Simulation summary

Calculations on the (100) facet of tetragonal CaB2C2 (space group I4/mcm) (film thickness 5.3 Å) with HSE06 yield a theoretical electronic band gap of 2.64 eV. Calculations on the (001) surface of ScZrZn3 (space group Cmcm) (8.5 Å film) with HSE06 yield a vacuum work function of 3.98 eV. With PBEsol, we obtain for a substitutional Ni impurity at the Au site (14-fold site) in tetragonal calcium gold antimonide (Ca4Au3Sb) (space group I4/mmm) (1 out of 12) a substitution energy of 1.97 eV. With HSE06, we obtain for the (101) facet of tetragonal Ir5ZnAl4 intermetallic (space group P4/mmm) (film thickness 11.7 Å) a mean density of states in a window of roughly ±0.2 eV centred on E_F of 0.204 states/eV per atom. With r²SCAN, we obtain for a substitutional Sr impurity at the Ti site in delta′-dititanium nitride (1 out of 20) an a-axis length of 4.183 Å, a unit cell dimension c of 8.962 Å, a mean distance between the dopant and its 3 nearest neighbours of 2.386 Å and a relative change in volume per atom of 3.929 %. With r2SCAN+rVV10, we obtain for Ag substituting for Mn in MgMnHfSe4 (space group Imma) (1 in 4) (remark: doubtful: it includes the strain energy of another functional's geometry) a substitution energy of 2.08 eV. Calculations on neutral Se on the S site (site 1 of 2) in monoclinic Ge7S2Se2Te3 (space group Cm) (56 atoms per supercell) with HSE06 yield a theoretical largest eigenvalue gap in the neighborhood of the Fermi level of 0.600 eV and a theoretical ε(lowest unoccupied) − ε(highest occupied) of 0.600 eV. With r²SCAN, we obtain for hexagonal calcium indium nitride (Ca3InN3) (space group P6_3/m) a cell volume per atom of 17.2 A^3/atom. Calculations on a substitutional Br impurity at the Se site in rhombohedral Zn7S4Se3 (space group R3) (1 out of 6) with HSE06 (remark: doubtful: it includes the strain energy of another functional's geometry) yield a substitution energy of 2.12 eV. With r2SCAN+SOC, we obtain for the (110) facet of Heusler VRu2Ga (film thickness 6.3 Å) an E_surf of 2.62 J/m^2. Calculations on a neutral B interstitial in r-BN (space group R3m) (50-atom cell) with DD-r2SCANH yield a theoretical ε(lowest unoccupied) − ε(highest occupied) of 2.845 eV, a M_tot per cell of 1 μB and a maximum local spin moment of 0.158 μB. Calculations on trigonal SrMgAg2Zn2 intermetallic (space group P-3m1) with OFR2 yield a theoretical electronic band gap of 0.00 eV. With SevenNet-l3i5 (machine-learned potential), we obtain for tetragonal W6Mo intermetallic (space group I4/mmm) a heat of formation of -0.01 eV/atom. With r2SCANh, we obtain for a substitutional Sb impurity at the Bi site (6-fold site) in rhombohedral strontium bismuth titanium oxide (SrBi2TiO6) (space group R3) (1 out of 6) a theoretical largest eigenvalue gap in the neighborhood of the Fermi level of 3.468 eV and a theoretical ε(lowest unoccupied) − ε(highest occupied) of 3.468 eV. Calculations on the (100) facet of monoclinic In2Al3P2As3 (space group C2) (film thickness 4.5 Å) with HSE06 yield a mean nearest-neighbour (NN) spacing of 2.500 Å, a slab thickness between the outermost nuclei of 3.432 Å and a shortest interatomic contact of 2.330 Å. With PBEsol, we obtain for a substitutional Sn impurity at the Ga site (5-fold site) in orthorhombic LaIrPtGa2 intermetallic (space group Cmme) (1 out of 12) a substitution energy of 0.56 eV.